| Compound | Space group | System | Method | Electron work function [eV] |
|---|---|---|---|---|
| Pd5Se | C2/m | (010) slab, top layer Pd5Se, then Pd5Se | r²SCAN | 5.00 |
| kagome CoSn | - | (0001) slab, top layer 2 Sn, then Co3Sn | r²SCAN | 4.45 |